- SnPb2Se3 (#164), neutral Pb vacancy (V_Pb), 24-atom cell, chemical potentials of the pure elements: LAK (remark: doubtful: it includes the strain energy of another functional's geometry) energy of formation 1.05 eV
- CdTe (cadmium(II) telluride), neutral Te vacancy (V_Te), in the cadmium-rich limit, using a cell of 32 atoms: PBE energy of formation 1.55 eV
- Zr2TiSnN4Cl4 (Fmm2), neutral Zr interstitial, 36-atom cell, from the pure elements: PBE (remark: doubtful: it includes the strain energy of another functional's geometry) energy of formation -1.25 eV
- SnSi3Ge4 (Pmm2), neutral Ge vacancy (next to 2 Si and 2 Sn), 32-atom cell, from the pure elements: PBE energy of formation 1.89 eV
- Ti3LiS6 (#164), neutral Ti antisite on the Li site (Ti_Li), 40-atom cell, chemical potentials of the pure elements: PBE+D3(BJ) energy of formation 0.29 eV
- Be (P63/mmc), neutral Be vacancy, 36-atom cell, from the pure elements: PBE (remark: doubtful) energy of formation 0.91 eV [measured: Be (hcp, P63/mmc): vacancy formation energy 0.86 eV]
- In4PAs2Sb (Pmm2), neutral In vacancy (next to 2 As and 2 P), 32-atom cell, from the pure elements: r2SCAN+D3(BJ)-ATM (remark: doubtful: it includes the strain energy of another functional's geometry) energy of formation 4.06 eV
- Al6NbTa (#65), neutral Nb vacancy (V_Nb), -0.75% equibiaxial strain parallel to (010) ({001} of the underlying tetragonal lattice), 32-atom simulation cell, pure elements as reservoirs: r2SCAN+SOC (remark: doubtful: it includes the strain energy of another functional's geometry) energy of formation 2.76 eV
- In2Ga2P3As (R3m), neutral In vacancy (next to 4 P), 32-atom cell, from the pure elements: PET-OMat-S (machine-learned potential) energy of formation 3.58 eV
- InNiLi2 (#216), neutral In antisite on the Li site (In_Li) (next to 4 In and 4 Li), 32-atom cell, chemical potentials of the pure elements: PBEsol energy of formation 0.45 eV
- AlB2-type hafnium diboride (#191), neutral B vacancy (V_B), in the hafnium-rich limit, using a cell of 24 atoms: MACE-MPA-0 (machine-learned potential) energy of formation 1.10 eV
- YScSi2O7 (C2), neutral Li interstitial, 33-atom cell, from the pure elements: PBEsol (remark: doubtful: it includes the strain energy of another functional's geometry) energy of formation 1.41 eV
- GaTe, neutral Te vacancy in a sheet, 36-atom cell, Ga-rich: WC (remark: doubtful: it includes the strain energy of another functional's geometry) energy of formation 1.74 eV
- WMoSe2Te2 (P-6m2), neutral Se vacancy, 24-atom cell, from the pure elements: PBE (remark: doubtful: it includes the strain energy of another functional's geometry) energy of formation 3.37 eV
- ZnGeP2 (zinc germanium diphosphide) (#115), neutral P antisite on the Zn site (P_Zn), 32-atom cell, chemical potentials of the pure elements: PBE (remark: doubtful: it includes the strain energy of another functional's geometry) energy of formation 2.87 eV
- Al4CuRu (#97), neutral Ru antisite on the Cu site (Ru_Cu), 24-atom cell, chemical potentials of the pure elements: PBEsol energy of formation -0.15 eV